Crystal; Method; Remark; ΔE of dissociation at 0 K [eV]
the gas-phase dissociation GeCl3(StBu)⁺ → GeCl3 + StBu⁺ (rearranged); ωB97M-V//ωB97X-D3(BJ); not checked against measurements; 0.27
the gas-phase dissociation SnH2(vinyl)⁻ → SnH2⁻ + C2H3; ωB97M-V//ωB97X-D3(BJ); not checked against measurements; 2.80
HfF₂(OH)⁻(g) → HfF₂⁻(g) + OH(g); ωB97M-V//ωB97X-D3(BJ); not checked against measurements; 5.58
the gas-phase dissociation YMe2(OH)⁻ → YMe2 + OH⁻; ωB97M-V//ωB97X-D3(BJ); not checked against measurements; 4.32
gas-phase dissociation WCpH2⁺ → WCpH + H⁺; ωB97M-V//ωB97X-D3(BJ); not checked against measurements; 9.70
gas-phase dissociation IrCp(CO)(PH3)⁻ → IrCp(CO)⁻ + PH3; ωB97M-V//ωB97X-D3(BJ); "not checked against measurements; the ion is at best metastable; a dipole-bound anion wouldn't show in this basis"; 0.69
the gas-phase dissociation TaF5(OH2)⁺ (rearranged) → TaF5 + H2O⁺; ωB97M-V//ωB97X-D3(BJ); not checked against measurements; 1.52
the gas-phase dissociation TaCl(OMe)⁻ → TaCl + OCH3⁻; ωB97M-V//ωB97X-D3(BJ); "not checked against measurements; a ground state's spin is unsure"; 4.73